Simulation summary

r²SCAN+rVV10 gives SrInSe2 (P1, No. 1) an electron effective mass m* of 0.30 m_e. r²SCAN+U gives BaNi(SeO3)2 (C2/c, No. 15) a main component Vzz of the EFG tensor at Ba of -7.38 ×10²¹ V/m², an EFG asymmetry parameter η at the Ba site of 0.02, a magnitude of the Ba quadrupole coupling constant of 42.1 MHz, a highest ν_NQR(Ba) of 21.0 MHz, a main component Vzz of the EFG tensor at Ni of 15.8 ×10²¹ V/m² and an EFG asymmetry parameter η at the Ni site of 0.14. r²SCAN+rVV10 gives Ba3SbO (Pm-3m, No. 221) a shear elastic modulus of 26.0 GPa, an elastic modulus of 65.7 GPa, a negative ratio of transverse to axial strain of 0.26, a ρ of 5.89 g cm⁻³, an inverse volume compressibility of 46.5 GPa and an AU of 0.04. r²SCAN predicts that BaFeAl4 (Pmma, No. 51) has a net magnetic moment μ of 0.00 μB/atom. r²SCAN gives Ti8C4O3N (R-3m, No. 166) a Ti–C nearest-neighbor distance of 2.09 Å, a Ti–N nearest-neighbor distance of 2.16 Å and a Ti–O nearest-neighbor distance of 2.21 Å. r²SCAN shifted to the HSE06 gap with spin–orbit coupling gives Ra2H2Te (I4/mmm, No. 139) a RI (long-wavelength limit) of 2.24, a high-frequency dielectric constant of 5.04, an index of refraction n for 589 nm light of 2.40, a Δn(λ → ∞) of 0.002, a birefringence Δn at 589 nm of 0.040 and a photon energy hν at the 1 per micron onset of direct absorption of 2.52 eV. r²SCAN predicts that Ba2OsO6 (Fm-3m) has a B0 of 64 GPa. r²SCAN predicts that ScPt6Cu (P4/mmm, No. 123) has a reflectance dip wavelength of 610 nm and a reflectance at the dip minimum of 54 %.